DFT results

| crystal | symmetry | case | theory | surface energy per unit area [J/m^2] |
|---|---|---|---|---|
| Sc$_{3}$RuZn$_{2}$ | P4/mmm, No. 123 | (100) slab, outermost layer a half layer of Sc, subsurface RuZn$_{2}$ | r2SCAN meta-GGA | 1.84 |